We ran r²SCAN on ScCo<sub>4</sub>Al [F-43m, No. 216] and found that its plasma energy is 3.49 eV, its Fermi-surface rms average of v<sub>F</sub> is 2.35 ×10⁵ m/s, its λ × ρ<sub>0</sub> is 10.5 ×10⁻¹⁶ Ω m² and its current spin polarization is -21 %.
We ran r²SCAN on La<sub>2</sub>Pd<sub>5</sub>Au<sub>12</sub> [R-3m, No. 166] and found that its plasma energy is 4.08 eV, its Fermi-surface rms average of v<sub>F</sub> is 5.95 ×10⁵ m/s, its λ × ρ<sub>0</sub> is 18.6 ×10⁻¹⁶ Ω m², its ω<sub>p</sub>,min is 3.79 eV, its largest principal value of ω<sub>p</sub> is 4.62 eV and its ρλ product along the best axis is 15.3 ×10⁻¹⁶ Ω m².
We ran r²SCAN on Hf<sub>2</sub>NiIr<sub>3</sub>Si<sub>4</sub> [P-4m2, No. 115] and found that its plasma energy is 3.83 eV, its Fermi-surface rms average of v<sub>F</sub> is 4.36 ×10⁵ m/s, its λ × ρ<sub>0</sub> is 15.4 ×10⁻¹⁶ Ω m², its ω<sub>p</sub>,min is 3.24 eV, its largest principal value of ω<sub>p</sub> is 4.10 eV and its ρλ product along the best axis is 13.7 ×10⁻¹⁶ Ω m².
We ran r²SCAN on W<sub>3</sub>Mo [Immm, No. 71] and found that its plasma energy is 7.34 eV, its Fermi-surface rms average of v<sub>F</sub> is 8.89 ×10⁵ m/s, its λ × ρ<sub>0</sub> is 8.58 ×10⁻¹⁶ Ω m², its ω<sub>p</sub>,min is 7.27 eV, its largest principal value of ω<sub>p</sub> is 7.37 eV and its ρλ product along the best axis is 8.42 ×10⁻¹⁶ Ω m².
When Ga4Bi3As [P-43m] is calculated with r2SCAN+rVV10, the plasma energy is 0.60 eV, the Fermi-surface rms average of v<sub>F</sub> is 3.60 ×10⁵ m/s and the λ × ρ<sub>0</sub> is 544 ×10⁻¹⁶ Ω m².
When Au<sub>4</sub>Ga<sub>3</sub>Sb<sub>3</sub> [P3m1, No. 156] is calculated with r²SCAN, the plasma energy is 5.12 eV, the Fermi-surface rms average of v<sub>F</sub> is 8.00 ×10⁵ m/s, the λ × ρ<sub>0</sub> is 15.9 ×10⁻¹⁶ Ω m², the ω<sub>p</sub>,min is 4.80 eV, the largest principal value of ω<sub>p</sub> is 5.28 eV and the ρλ product along the best axis is 14.9 ×10⁻¹⁶ Ω m².
We ran r²SCAN on Sc<sub>3</sub>Ir<sub>2</sub>Cu [P4/mmm, No. 123] and found that its plasma energy is 4.72 eV, its Fermi-surface rms average of v<sub>F</sub> is 6.01 ×10⁵ m/s, its λ × ρ<sub>0</sub> is 13.9 ×10⁻¹⁶ Ω m², its ω<sub>p</sub>,min is 4.40 eV, its largest principal value of ω<sub>p</sub> is 5.31 eV and its ρλ product along the best axis is 11.2 ×10⁻¹⁶ Ω m².
We ran r²SCAN on ScPd4 [Imma] and found that its plasma energy is 4.05 eV, its Fermi-surface rms average of v<sub>F</sub> is 4.28 ×10⁵ m/s, its λ × ρ<sub>0</sub> is 14.9 ×10⁻¹⁶ Ω m², its ω<sub>p</sub>,min is 3.06 eV, its largest principal value of ω<sub>p</sub> is 5.08 eV and its ρλ product along the best axis is 9.97 ×10⁻¹⁶ Ω m².
When Mo<sub>3</sub>C<sub>2</sub> [R-3c, No. 167] is calculated with r²SCAN, the plasma energy is 4.49 eV, the Fermi-surface rms average of v<sub>F</sub> is 3.40 ×10⁵ m/s, the λ × ρ<sub>0</sub> is 8.82 ×10⁻¹⁶ Ω m², the ω<sub>p</sub>,min is 4.49 eV, the largest principal value of ω<sub>p</sub> is 4.50 eV and the ρλ product along the best axis is 8.44 ×10⁻¹⁶ Ω m².
When NiCu<sub>8</sub>Au<sub>2</sub> [C2/m, No. 12] is calculated with r²SCAN, the plasma energy is 6.73 eV, the Fermi-surface rms average of v<sub>F</sub> is 7.96 ×10⁵ m/s, the λ × ρ<sub>0</sub> is 8.93 ×10⁻¹⁶ Ω m², the ω<sub>p</sub>,min is 6.69 eV, the largest principal value of ω<sub>p</sub> is 6.80 eV and the ρλ product along the best axis is 8.79 ×10⁻¹⁶ Ω m².
When ZrNb<sub>3</sub>Ir<sub>6</sub> [P2<sub>1</sub>/m, No. 11] is calculated with r²SCAN, the plasma energy is 3.39 eV, the Fermi-surface rms average of v<sub>F</sub> is 3.56 ×10⁵ m/s, the λ × ρ<sub>0</sub> is 17.5 ×10⁻¹⁶ Ω m², the ω<sub>p</sub>,min is 2.76 eV, the largest principal value of ω<sub>p</sub> is 4.27 eV and the ρλ product along the best axis is 12.1 ×10⁻¹⁶ Ω m².
When Sc6InGa [P4/mmm] is calculated with r²SCAN, the plasma energy is 2.62 eV, the Fermi-surface rms average of v<sub>F</sub> is 3.09 ×10⁵ m/s, the λ × ρ<sub>0</sub> is 24.0 ×10⁻¹⁶ Ω m², the ω<sub>p</sub>,min is 2.58 eV, the largest principal value of ω<sub>p</sub> is 2.63 eV and the ρλ product along the best axis is 23.5 ×10⁻¹⁶ Ω m².